Cs2NaIrO6 in Fm-3m
functional: MACE-MPA-0+D3(BJ) (machine-learned potential)
bulk modulus K: 40 GPa

Ti4IrRh3Sb4 in P-43m
functional: DFT (r2SCAN)
bulk modulus K: 159 GPa

Pb2CdS3 in P-3m1
functional: DFT-LDA
bulk modulus K: 73 GPa

TiNiP in P63/mmc
functional: PET-OMat-S (machine-learned potential)
bulk modulus K: 171 GPa

Ba3SrTa2S9 in P-3m1
functional: DFT (PBEsol)
bulk modulus K: 49 GPa

Cd2Hg2ZnSTe4 in Cm
functional: MACE-MPA-0 (machine-learned potential)
bulk modulus K: 37 GPa

Nb3IrPt2 in P4/mmm
functional: DFT (PBEsol)
bulk modulus K: 264 GPa

CaLa2Li3 in P4/mmm
functional: hybrid DFT (HSE06)
bulk modulus K: 20 GPa

CuAl5 in C2/m
functional: MACE-MPA-0 (machine-learned potential)
bulk modulus K: 83 GPa

RbCdP in P-6m2
functional: DFT (PBEsol)
bulk modulus K: 33 GPa

AgPt5 in C2/m
functional: PET-OMat-S (machine-learned potential)
bulk modulus K: 209 GPa

AgHg2AlS4 in I-42m
functional: PET-OMat-S+D3(BJ) (machine-learned potential)
bulk modulus K: 62 GPa

Ir2Bi2SeS in P21
functional: PET-MAD-S 1.6 (machine-learned potential)
bulk modulus K: 129 GPa

BaSrCaFeO5 in Imm2
functional: PET-OMat-S (machine-learned potential)
bulk modulus K: 96 GPa

Cd3PbSe4 in Pm-3m
functional: DFT (PBEsol)
bulk modulus K: 65 GPa

HfZr5C in Cm
functional: PET-MAD-S 1.6 (machine-learned potential)
bulk modulus K: 90 GPa